DFT results

Compound & Space group & Method & Average distance between Co and its 8 nearest neighbours [Å] \\
\hline
orthorhombic Co1 Nb4 Ru1 Ta4 & Cmmm, #65 & r2SCAN & 2.746 \\